Calculated properties

| crystal | system | method | remark | removal energy (at the easiest site found, with any ligands taken from the surface) [eV] |
|---|---|---|---|---|
| GaN(10-10), with one OH on each top Ga and one H on each top N, after replacing 4.1 OH per nm² by F | removal of one surface atom as GaF3(g), 0.99 nm² cell | r2SCAN+rVV10 | not checked against measurements; an upper bound | 6.99 |
| initially clean In₀.₅Ga₀.₅As(110) after adsorption of 8.2 Cl atoms per nm² | removal of one surface atom as GaCl3(g), 1.46 nm^2 surface supercell | rev-vdW-DF2//r2SCAN+rVV10 | not checked against measurements; a rebuilt layer, which a real surface needn't reach; an upper bound; the alloy is an ordered stand-in | 1.62 |
| initially bare (110)-oriented rutile SnO₂ after a surface uptake of 4.7 × 10¹⁴ HF/cm² | removal of one surface atom as H2O(g), 1.29 nm^2 surface supercell | r2SCAN+rVV10 | not checked against measurements; an upper bound; sensitive to the slab's thickness | 3.37 |
| 4H-SiC(0001):H (1 ML H on the top Si layer) after substitution of 1.0 H nm⁻² by Br | removal of one surface atom as SiBr(g), 0.98 nm^2 surface supercell | r2SCAN+rVV10 | not checked against measurements; an upper bound; on the hexagonally stacked one of this polytype's two terraces | 9.44 |
| initially bare Ir(100), after adsorbing 13.6 O per nm² | removal of one surface atom as IrO2(g), 1.18 nm² cell | r2SCAN+rVV10 | not checked against measurements; an upper bound | 5.39 |
| structurally rearranged NH₂- and NH-functionalized amorphous Si₃N₄ that has adsorbed 6.9 HF molecules per square nanometer | removal of one surface atom as SiF4(g), 1.16 nm^2 surface supercell | RPBE//r2SCAN+rVV10 | not checked against measurements; a rebuilt layer, which a real surface needn't reach; an upper bound; one patch of a glass that a learned potential made; the starting surface has a lower form | 4.19 |
| α-quartz SiO2(10-10) with 7.6 vicinal silanols per nm², after adsorbing 6.1 HF per nm² | removal of one surface atom as H2O(g), 1.31 nm^2 surface supercell | RPBE//r2SCAN+rVV10 | not checked against measurements; an upper bound | 0.36 |
| fluorinated m-ZrO₂ (001) surface, bridging F density 7.5 nm⁻², following replacement of 0.9 O nm⁻² at 2 F per O | removal of one surface atom as ZrF4(g), 1.07 nm^2 surface supercell | HSE06//r2SCAN+rVV10 | not checked against measurements; a rebuilt layer, which a real surface needn't reach; an upper bound | 3.79 |